Crystal  Symmetry  Case  Functional  Result
BiTaSe2  P-6m2  -  r²SCAN+rVV10  shear modulus 20 GPa; modulus of elasticity in tension 56 GPa
RbTlCu2O2  P-4m2, #115  -  r²SCAN+U  enthalpy of formation -0.88 eV per atom
CrTc2C2  P63/mmc, #194  -  r²SCAN  magnetization M 0.00 μB/atom
TlCuO  C2/c  -  r²SCAN+U  bulk modulus K 22 GPa
Sn2TeI2  R-3m, #166  -  r²SCAN+rVV10  theoretical density 5.54 g/cm^3; ΔE vs. competing phases 13 meV per atom; atomization energy per atom 2.88 eV per atom
SrAl3Si  I4mm, #107  -  r²SCAN  shear modulus 34 GPa; modulus of elasticity in tension 87 GPa
SrZn2Sb2  I4/mmm, #139  (001) slab  r²SCAN+rVV10  work function φ 2.21 eV
V2Al2C  R-3m  -  r²SCAN  atomic volume 12.8 Å³/atom